compound & space group & method & result \\
\hline
tetragonal Sc₂Fe & I4/mmm & DFT (r2SCAN) & average Bader volume of Sc 13.9 Å3; average Bader volume of Fe 28.1 Å3 \\
orthorhombic CaPd₃O₆ & Cmmm & DFT (r2SCAN) & B/G 2.72; P-wave velocity VP 6.54 km s⁻¹; speed of sound (transverse waves) 3.25 km s⁻¹; average sound velocity 3.65 km s⁻¹; TD 480 K; minimum lattice thermal conductivity κ_min 1.4 W m⁻¹ K⁻¹ \\
monoclinic RbAgPu₂Cl₈ & P2/m & r²SCAN+rVV10 & nearest-neighbour Pu–Cl distance 2.66 angstrom; nearest-neighbour Ag–Cl distance 2.67 angstrom; nearest-neighbour Rb–Cl distance 3.11 angstrom \\
tetragonal ZrFe₄Al₈ & I4/mmm & DFT (r2SCAN) & Zr atomic magnetic moment μ(Zr) -0.26 μ_B; Fe atomic magnetic moment μ(Fe) 1.89 μ_B \\
orthorhombic Sr₂GaAsTe₅ & Cmc2₁ & r²SCAN+rVV10 & average Bader volume of Sr 20.4 Å3; average Bader volume of Ga 17.4 Å3; average Bader volume of As 20.9 Å3; average Bader volume of Te 41.1 Å3 \\
monoclinic Sn₂SiSe₄ & P2₁/c & r²SCAN+rVV10 & nearest-neighbour Si–Se distance 2.27 angstrom; nearest-neighbour Sn–Se distance 2.77 angstrom \\
tetragonal Ni₅GeTe₂ & I4/mmm & r²SCAN+rVV10 & C11 147 GPa; C12 16.8 GPa; C13 31.7 GPa; C33 59.3 GPa; C44 36.0 GPa; C66 42.7 GPa \\
tetragonal Pd₉Cu₂Au & P4/mmm & DFT (r2SCAN) & Drude plasma frequency 5.82 eV; √⟨v_F²⟩ 4.16 ×10⁵ m/s; product of resistivity and mean free path 7.74 ×10⁻¹⁶ Ω m²; smallest principal plasma frequency 5.59 eV; largest principal plasma frequency 5.94 eV; ρλ along the most favorable axis 7.32 ×10⁻¹⁶ Ω m² \\